Calculated properties

Q: What does hybrid DFT (HSE06) give for substitutional Mo on the C site in zinc-blende silicon carbide?
A: The nearest-neighbour distance d<sub>NN</sub> of Mo (neighbour: Si), charge +2 is 2.25 Å, the displacement of Mo from the lattice site in charge state +2 is 0.95 Å, the nearest-neighbour distance d<sub>NN</sub> of Mo (neighbour: Si), charge +1 is 2.22 Å, the displacement of Mo from the lattice site in charge state +1 is 1.01 Å, the nearest-neighbour distance d<sub>NN</sub> of Mo (neighbour: Si), charge 0 is 2.22 Å and the displacement of Mo from the lattice site in charge state 0 is 1.05 Å.

Q: What does DFT (r2SCAN) give for Mo on Si's site in diamond cubic Si (Fd-3m)?
A: The nearest-neighbour distance d<sub>NN</sub> of Mo (neighbour: Si), charge 0 is 2.44 Å, the displacement of Mo from the lattice site in charge state 0 is 0.15 Å, the nearest-neighbour distance d<sub>NN</sub> of Mo (neighbour: Si), charge -1 is 2.39 Å and the displacement of Mo from the lattice site in charge state -1 is 0.10 Å.